First-principles data

We ran r2SCAN+rVV10 on pseudomorphic Ta on Pt(100) (remark: this method missed its lab check on wetting; the program warned about an electronic state) and found that its energy per atom to add ML 2, referenced to strain-free bulk metal is -0.33 eV and its energy per atom to add ML 3, referenced to strain-free bulk metal is 0.30 eV.
We ran RPBE on pseudomorphic Rh on Ni(111) (remark: the same calculation in r2SCAN+rVV10 missed its lab check on wetting) and found that its energy per atom to add ML 2, referenced to strain-free bulk metal is 0.45 eV, its energy per atom to add ML 3, referenced to strain-free bulk metal is 0.43 eV and its subsurface burial energy of the first monolayer, per atom (negative if burial is favored) is 0.13 eV.